When a free-standing (111) slab of polar orthorhombic (Pca21) HfO2 with 3 cation layers (P_s along c, 1 × (OH⁻ on the + face, H⁺ on the − face) adsorbed per cell of area 45 Å²) is calculated with HSE06 on r2SCAN+rVV10 geometries (remark: not checked against measurements; sensitive to the arrangement of H), the vacuum level (VL) offset of the +P face with respect to the −P face is 0.42 eV and the ionisation potential shift relative to the clean slab (measured from the bulk valence band maximum, averaged over the two faces) is -0.58 eV.
We ran HSE06 on r2SCAN+rVV10 geometries on a free-standing (101) slab of polar orthorhombic (Pca21) ZrO2 with 4 cation layers (P_s along c, 1 × (OH⁻ on the + face, H⁺ on the − face) adsorbed per cell of area 37 Å²) (remark: not checked against measurements; sensitive to the arrangement of H) and found that its vacuum level (VL) offset of the +P face with respect to the −P face is -0.18 eV and its ionisation potential shift relative to the clean slab (measured from the bulk valence band maximum, averaged over the two faces) is 0.12 eV.
When a free-standing (101) film of 8 cation layers cut from polar orthorhombic (Pca21) Hf0.5Zr0.5O2 (polar axis c, Hf and Zr in alternate planes, with 1 × (NH2⁻ added on the positive face and H⁺ added on the negative face) per 37 Å² cell) is calculated with PBEsol on r2SCAN+rVV10 geometries (remark: not checked against measurements; sensitive to the arrangement of H), the vacuum level (VL) offset of the +P face with respect to the −P face is 0.35 eV.